rubidium gold bromide RbAuBr3 (space group C2/m, #12) by r2SCAN meta-GGA -> formation enthalpy -0.99 eV per atom
Ba(OH)F·H2O (space group Pm, #6), spin polarization neglected by r2SCAN+rVV10 -> formation enthalpy -2.04 eV per atom
calcium iron technetium oxide CaFeTc2O6 (space group P42/nmc, #137) by r2SCAN+U -> net magnetic moment μ 0.00 Bohr magnetons per atom
manganese iron cobalt phosphide MnFeCoP (space group F-43m, #216) by r2SCAN meta-GGA -> cell volume per atom 10.6 Å³ per atom
V2WRe2 (space group I4mm), no spin by r2SCAN meta-GGA -> bulk modulus B 305 GPa
layered double perovskite Cs4MnSb2Cl12 by r2SCAN+U+rVV10 -> current spin polarization along the optimal direction 0.0 %, max. AM spin splitting 0.00 eV, average altermagnetic spin splitting 0.000 eV
LuSbO4 (space group I41/a, #88) by r2SCAN+rVV10 -> cell volume per atom 12.0 Å³ per atom
KMg2PS (space group I4mm, #107) by r2SCAN meta-GGA -> cell volume per atom 25.2 Å³ per atom
CdTeO4 (space group P2/c, #13) by HSE06 hybrid DFT -> theoretical E_gap 2.32 eV
ZnFeCrO4 (space group Imma) by r2SCAN meta-GGA -> calculated density 5.38 g cm⁻³, energy above the convex hull of competing phases 14 meV per atom, cohesive energy (E_coh) 4.96 eV per atom
Hg4OF2 (space group Fdd2, #43) by HSE06 hybrid DFT -> theoretical Eg^dir 2.03 eV
Ca-Pt compound CaPt (space group Pm-3m, #221) by DFT (PBE) -> theoretical E_gap 0.00 eV
silver tin bromide Ag2SnBr6 (space group P-31m, #162) by HSE06 hybrid DFT -> theoretical Eg^dir 2.19 eV
NaCl-type BaS by r2SCAN meta-GGA -> net magnetic moment μ 0.00 Bohr magnetons per atom
melilite-type Y2Be2SiO7 by G0W0@r2SCAN -> theoretical difference between the direct and fundamental G0W0 band gaps without excitonic effects 0.03 eV
Na3VO4·3H2O (space group R3) by r2SCAN+rVV10 -> net magnetic moment μ 0.00 Bohr magnetons per atom
indium aluminum telluride InAlTe3 (space group Cm, #8) by r2SCAN meta-GGA -> energy above the convex hull of competing phases 19 meV per atom
cobalt palladium fluoride Co2PdF6 (space group P42/mnm, #136) by r2SCAN+U -> cell volume per atom 12.5 Å³ per atom
sodium manganese iodide Na2Mn5I12 (space group P2/m, #10) by r2SCAN+U -> cell volume per atom 36.5 Å³ per atom
strontium nickel oxide SrNiO2 (space group Cmcm, #63) by r2SCAN+rVV10 -> calculated density 5.44 g cm⁻³, cohesive energy (E_coh) 5.23 eV per atom
Ce2YbUO6 (space group P21/c) by r2SCAN+U -> calculated density 8.42 g cm⁻³, energy above the convex hull of competing phases 64 meV per atom
Sm-Rh compound Sm2Rh11 (space group P-3m1, #164) by DFT (PBE) -> calculated density 10.97 g cm⁻³, energy above the convex hull of competing phases 78 meV per atom, density of states at the Fermi energy 1.60 per eV per atom
RbTlS (space group P21/m) by DFT (PBE) -> formation enthalpy -0.73 eV per atom
SrZnSi (space group P63/mmc) by r2SCAN meta-GGA -> cell volume per atom 23.8 Å³ per atom
NbP2O7 (space group P21, #4) by r2SCAN meta-GGA -> maximum magnetic moment on an individual atom 0.49 Bohr magnetons, saturation magnetisation μ_0M_s 0.08 T, min(E_non-FM) − EFM 0.2 meV per magnetic atom
Np-Os-Pt compound NpOsPt (space group P3m1, #156) by DFT (PBE) -> maximum magnetic moment on an individual atom 3.64 Bohr magnetons, saturation magnetisation μ_0M_s 0.78 T, modulus of the electron spin polarization P(EF) 70 %, min(E_non-FM) − EFM 42 meV per magnetic atom
LaMnSiN (space group P4/nmm, #129) by r2SCAN meta-GGA -> formation enthalpy -1.02 eV per atom
Be2As2O7 (space group Cm, #8) by r2SCAN+rVV10 -> net magnetic moment μ 0.00 Bohr magnetons per atom
WCl4 (space group Fdd2) by r2SCAN+U+rVV10 -> cell volume per atom 24.0 Å³ per atom
layered LiCrO2 (space group R-3m) by r2SCAN+rVV10 -> bulk modulus B 142 GPa [experimental value: bulk modulus = 161 GPa]
Mg2MnPI3 (space group Pmm2) by a learned potential, on a structure that the potential relaxed and DFT didn't -> MLIP-relaxed volume (no DFT relaxation) 32.36 Å³ per atom, E_f (MLIP energy and geometry, not DFT-relaxed) -0.940 eV per atom, MLP-predicted formation energy with respect to competing phases for a structure relaxed by the MLP only, without DFT 106 meV per atom
La-Au compound LaAu2 (space group P-62m, #189), spin polarization neglected by r2SCAN meta-GGA -> calculated density 12.38 g cm⁻³, cohesive energy (E_coh) 4.46 eV per atom, density of states at the Fermi energy 0.72 per eV per atom